Computed values

1. Ta2VB2 (space group P4/mbm): DFT-r2SCAN absorption cross section per particle volume (C_abs/V) for a small sphere immersed in water, 400 to 700 nm 12 μm²/μm³, absorption cross section per particle volume (C_abs/V) for a small sphere immersed in water, 700 to 1350 nm 4.9 μm²/μm³
2. Sc2MgIr4In (space group P4/mmm), 193Ir Mössbauer spectrum: DFT-r2SCAN δ(Ir) relative to metallic Ir -0.09 mm/s
3. VRuPd (space group Cmc2₁, orthorhombic), 99Ru Mössbauer spectrum: DFT-r2SCAN δ(Ru) relative to metallic Ru 0.00 mm/s, electric quadrupole interaction parameter eQV_zz for ruthenium -0.09 mm/s, Vzz(Ru) -1.18 ×10²¹ V/m², EFG asymmetry (Ru) 0.04
4. PuCoGa (space group P6̄2m, hexagonal): DFT-r2SCAN first-neighbor distance r(Co–Ga) 2.54 Å, first-neighbor distance r(Pu–Co) 2.82 Å
5. UVC₂ (space group Pnma, orthorhombic): DFT-r2SCAN U 6d orbital occupancy per atom 2.8, U 5f orbital occupancy per atom 2.7, occupied U 5f band center relative to the Fermi level -1.49 eV, V 3d orbital occupancy per atom 3.7, occupied V 3d band center relative to the Fermi level -2.56 eV, C 2p orbital occupancy per atom 3.0
6. RhSe (space group R3m, rhombohedral): DFT-r2SCAN interband part of Im ε(ω) at a photon energy of 3 eV 12, interband part of Im ε(ω) at a photon energy of 5 eV 6.8
7. SrPd2P2 (space group I4/mmm): DFT-r2SCAN modulus of rigidity (G) 53.4 GPa, elastic modulus (E) 138 GPa, Poisson's ratio σ 0.30, ρ_calc 6.82 g/cm³, bulk modulus 112 GPa, universal elastic anisotropy index 0.20
8. Li2InSn (space group Pmmn): DFT-r2SCAN Sn 5p orbital occupancy per atom 3.1, occupied Sn 5p band center relative to the Fermi level -2.54 eV